Computed values

Formula  System  Functional  Remark  Result
a-SiO2 with a surface OH coverage of 4.1 per nm²  (tert-butylimido)tris(dimethylamido)tantalum adsorbed on a full inhibitor layer of (dimethylamino)trimethylsilane (bound by SiMe3(NMe2) + H* → SiC3H9* + C2H7N; 2.8 per nm²), less one molecule per cell,, 1.45 nm² supercell, gas pressure 10 Pa  transition-state theory on rev-vdW-DF2//r2SCAN+rVV10  not checked against measurements; one patch of a glass that a learned potential made; the slab has a lower form; with estimated vibrations  log10 of the equilibrium fractional coverage by the intact molecule, ignoring reactions (250 °C) -10.2
bare Ru(0001) slab  tricarbonyl(trimethylenemethane)ruthenium adsorbed on a full inhibitor layer of FC6H4NH2 (bound by FC6H4NH2 → C6H5NF* + ½ H2; 2.5 per nm²), less one molecule per cell,, cell footprint 1.57 nm²  r2SCAN+rVV10  not checked against measurements; it binds more strongly between the inhibitors  molecular adsorption energy (negative if bound) -0.56 eV
bare (100) face of TiN  RuO4 adsorbed on a full inhibitor layer of methanethiol (bound by MeSH → CH3S* + ½ H2; 6.2 per nm²), cell footprint 1.78 nm²  rev-vdW-DF2//r2SCAN+rVV10  not checked against measurements  molecular adsorption energy (negative if bound) -1.45 eV
amorphous HfO2 with 6.7 F per nm²  MoO2Cl2 adsorbed on a full inhibitor layer of butanethiol (bound by BuSH + F* → C4H9S* + HF; 4.2 per nm²), less one molecule per cell,, 1.19 nm² cell  transition-state theory on rev-vdW-DF2//r2SCAN+rVV10  not checked against measurements; one patch of a glass that a learned potential made; the slab has a lower form; with estimated vibrations  Arrhenius activation energy of molecular desorption (400 °C) 0.73 eV; log10 of the rate constant of molecular desorption in s⁻¹ (250 °C) 10.9; log10 of the rate constant of molecular desorption in s⁻¹ (400 °C) 12.5
bare Co(0001) slab  reaction [C4H9O3P]H* + MoCl5 → [C4H9O3P]MoCl4* + HCl at a full inhibitor layer of butylphosphonic acid (bound by BuPO3H2 → PC4H10O3* + ½ H2; 5.4 per nm²), less one molecule per cell,, 1.47 nm² supercell, gas pressure 10 Pa  transition-state theory on rev-vdW-DF2//r2SCAN+rVV10  not checked against measurements; an upper limit; each molecule is taken to wait as the bound ion; from a constrained structure, not a true saddle; its electronic state is in doubt; the top may be a constrained point on the way into the layer; with estimated vibrations  log10 of the reverse rate constant in s⁻¹ (400 °C) 6.3
amorphous WO3 with 4.1 OH per nm² (a model of tungsten's native oxide), carrying the product of Mo(C6H6)2 → Mo(C6H6)* + C6H6  reaction Mo(C6H6)* + H2 → Mo(H2)* + C6H6, cell footprint 1.46 nm²  optB88-vdW//r2SCAN+rVV10  not checked against measurements; one patch of a glass that a learned potential made; the precursor's own reaction is doubtful; the reference surface relaxed to a lower form  reaction energy (from the separated reactants to the separated products) 1.18 eV
bare CoSi2(111), ending in a Si-Co-Si trilayer  reaction [C5H14NSi]* + Ru(tmm)(CO)3 → [C5H14NSi]Ru(tmm)(CO)2* + CO (Ru(tmm)(CO)3 = tricarbonyl(trimethylenemethane)ruthenium) at a full inhibitor layer of (dimethylamino)trimethylsilane (bound by SiMe3(NMe2) → SiC5H14N* + H*; 2.7 per nm²), less one molecule per cell,, 1.10 nm² cell, gas at 10 Pa  transition-state theory on rev-vdW-DF2//r2SCAN+rVV10  not checked against measurements; from a constrained structure, not a true saddle; the final products' energy is unknown; with estimated vibrations  log10 of the net rate per site in s⁻¹, ignoring competing reactions (150 °C) -30.3; log10 of the net rate per site in s⁻¹, ignoring competing reactions (250 °C) -25.1; log10 of the net rate per site in s⁻¹, ignoring competing reactions (350 °C) -21.5
Si(100)-(2×1), with one NH2 and one H on each dimer, and every NH2 on the same side of the row  reaction MoCl5 → MoCl5* (in which the surface's Si-Si bond parts), 1.18 nm² cell  r2SCAN+rVV10  this method missed its lab check on barriers; includes a rearrangement of the surface; the adsorbed molecule has a nearly broken bond  activation barrier (from the adsorbed state) 1.76 eV
pristine cubic TaN(100), distorted  acetic acid adsorbed, cell footprint 1.54 nm²  rev-vdW-DF2//r2SCAN+rVV10  not checked against measurements; a structure isn't fully relaxed; its electronic state is in doubt; the ideal slab's distortion is peculiar to this cell  molecular adsorption energy (negative if bound) -1.46 eV
bare Cu(111) slab  tricarbonyl(trimethylenemethane)ruthenium adsorbed on a full inhibitor layer of 1-hexene (bound by BuCHCH2 → C6H11* + ½ H2; 2.7 per nm²), less one molecule per cell,, cell footprint 1.48 nm²  r2SCAN+rVV10  the inhibitors move aside, over an unknown barrier  shortest distance from the molecule's C to the surface's Cu 2.06 Å; height of the precursor's Ru above the undisturbed layer's top heavy atom -2.6 Å; net Bader charge of the adsorbed molecule -0.85 e
Si0.5Ge0.5(100), with OH on each dimer's Si and H on its Ge, on alternate sides of the row  reaction O-[C3H9Si]* + MoO2Cl2 → O-MoOCl2(O[C3H9Si])* at a full inhibitor layer of (dimethylamino)trimethylsilane (bound by SiMe3(NMe2) + H* → SiC3H9* + C2H7N; 3.3 per nm²), 1.22 nm² cell  optB88-vdW//r2SCAN+rVV10  not checked against measurements; one random arrangement of the alloy  reaction energy (from the separated reactants to the adsorbed products) 0.69 eV
bare W(110) slab  (cyclopentadienyl)tris(dimethylamido)hafnium adsorbed on a full inhibitor layer of benzenethiol (bound by PhSH → C6H5S* + ½ H2; 2.0 per nm²), cell footprint 1.48 nm²  rev-vdW-DF2//r2SCAN+rVV10  not checked against measurements  molecular adsorption energy (negative if bound) -0.79 eV
native-oxide model for ruthenium consisting of a disordered RuO2 layer on Ru(0001) with 3.8 OH per square nanometre  reaction O-[C3H9Si]* + Ru(EtCp)2 → O-Ru(EtCp)* + [C3H9Si]EtCp (Ru(EtCp)2 = bis(ethylcyclopentadienyl)ruthenium) at a full inhibitor layer of (dimethylamino)trimethylsilane (bound by SiMe3(NMe2) + H* → SiC3H9* + C2H7N; 2.5 per nm²), less one molecule per cell,, 1.57 nm² supercell, gas pressure 10 Pa  transition-state theory on r2SCAN+rVV10  not checked against measurements; a structure isn't fully relaxed; from a constrained structure, not a true saddle; one patch of a glass that a learned potential made; other bonds change too; with estimated vibrations  log10 of the prefactor of the reaction from the adsorbed state in s⁻¹ (250 °C) 13.5; log10 of the rate constant of the reaction from the adsorbed state in s⁻¹ (250 °C) -21.9
model of the native oxide film on cobalt, wurtzite CoO(0001) with bridging OH at a surface density of 5.7 nm⁻²  reaction MoO2Cl2 → MoO2Cl* + Cl* at a full inhibitor layer of acetylacetone (enol) (bound by Hacac + OH* → C5H7O2* + H2O; 2.8 per nm²), less one molecule per cell,, cell footprint 1.40 nm²  optB88-vdW//r2SCAN+rVV10  not checked against measurements; this method nearly closes the oxide's gap  reaction energy (from the separated reactants to the adsorbed products) -2.71 eV
bare Si0.5Ge0.5(100), with buckled dimers (p(2×2)) versus amorphous SiO2 with 4.1 OH per nm²  initial uptake of Si3H8 with no inhibitor, P_prec = 10 Pa  transition-state theory on r2SCAN+rVV10 (no better than guessing on published processes)  this method missed its lab check on sticking probabilities; first steps on ideal surfaces, not a film's selectivity; one patch of a glass that a learned potential made; the limits are for a further step that takes 1 s or no time; the slab has a lower form; this approach missed its lab check on selectivity  lower limit of log10 of the uptake rate on bare SiGe over that on SiO2 (600 °C) 6.4; upper limit of log10 of the uptake rate on bare SiGe over that on SiO2 (600 °C) 8.4
a-Al2O3 with a surface OH coverage of 7.2 per nm²  tris(acetylacetonato)ruthenium adsorbed, cell footprint 2.22 nm²  transition-state theory on r2SCAN+rVV10  not checked against measurements; a lower, reacted state exists; one patch of a glass that a learned potential made; the slab has a lower form  Arrhenius activation energy of molecular desorption (250 °C) 1.48 eV; log10 of the prefactor of molecular desorption in s⁻¹ (250 °C) 21.6; log10 of the rate constant of molecular desorption in s⁻¹ (150 °C) 4.0; log10 of the rate constant of molecular desorption in s⁻¹ (250 °C) 7.3; log10 of the rate constant of molecular desorption in s⁻¹ (350 °C) 9.6; log10 of the rate constant of molecular desorption in s⁻¹ (450 °C) 11.2
Cu2O(100) with 5.6 bridging OH per nm² (a model of copper's native oxide), carrying the product of Ru(cymene)(chd) → C16H21Ru* + H* (by C-H scission, and then H2O leaves to the gas, taking the surface's OH with it)  H2 adsorbed, 1.43 nm² cell  r2SCAN+rVV10  not checked against measurements; the precursor's own reaction is doubtful  molecular adsorption energy (negative if bound) -0.10 eV
bare NiSi(010), in the setting Pnma, whose b is the shortest axis  reaction Hf(NMe2)4 → Hf(NMe2)3* + NMe2* (Hf(NMe2)4 = tetrakis(dimethylamido)hafnium) at a full inhibitor layer of aniline (bound by aniline → C6H6N* + H*; 2.7 per nm²), less one molecule per cell,, 1.13 nm² cell  r2SCAN+rVV10  not checked against measurements; an unconfirmed saddle; the slab has a lower form  transition-state energy (relative to the separated reactants) -0.38 eV; activation barrier (from the adsorbed state) 0.78 eV; shift of the transition-state energy by the inhibitor (inhibited less uninhibited surface, each at its best site) 2.26 eV
bare WC(0001), ending in W  reaction HfCp(NMe2)3 → Hf(C5H5)(NMe2)2* + NMe2* (HfCp(NMe2)3 = (cyclopentadienyl)tris(dimethylamido)hafnium), 0.88 nm² cell, gas at 10 Pa  transition-state theory on r2SCAN+rVV10  this method missed its lab check on sticking probabilities; crowded by its periodic images; the product can fall back, so it assumes a further step that takes 1 s; with estimated vibrations  log10 of the net rate per site in s⁻¹, ignoring competing reactions (150 °C) -7.2; log10 of the net rate per site in s⁻¹, ignoring competing reactions (250 °C) -5.9; log10 of the net rate per site in s⁻¹, ignoring competing reactions (350 °C) -5.1; log10 of the net rate per site in s⁻¹, ignoring competing reactions (450 °C) -4.5
GaN(0001), with OH on three in four of the top Ga atoms and H2O on the rest  RuO4 adsorbed, 1.05 nm² cell  r2SCAN+rVV10  the polar slab has an unscreened field; the slab has a lower form  shortest distance from the molecule's O to the surface's H 2.10 Å; net Bader charge of the adsorbed molecule -0.04 e
bare TiSi2 (C54) (001)  reaction [C2H6N]* + Ru(tmm)(CO)3 → [C2H6N]Ru(tmm)(CO)2* + CO (Ru(tmm)(CO)3 = tricarbonyl(trimethylenemethane)ruthenium) at a full inhibitor layer of bis(dimethylamino)dimethylsilane (bound by SiMe2(NMe2)2 → SiC4H12N* + C2H6N*; 1.3 per nm²), 1.57 nm² supercell, gas pressure 10 Pa  transition-state theory on optB88-vdW//r2SCAN+rVV10  not checked against measurements; a higher saddle may lie on the way; from a constrained structure, not a true saddle; the constraint may raise the top; the slab has a lower form; the true top may be higher; with estimated vibrations  log10 of the net rate per site in s⁻¹, ignoring competing reactions (150 °C) -32.6